Task: estimate the DFT (r2SCAN) result for Pd7Ge (Fm-3m).
Answer: volume 14.9 Å³/atom